At the ωB97M-V//ωB97X-D3(BJ) level, the reactant complex of the gas-phase protolysis MoH2Cp2 + H2O2 → MoH(OOH)Cp2 + H2 (S = 0) (remark: not checked against measurements) shows an enthalpy relative to the separated reactants at 298 K of -34.0 kJ/mol.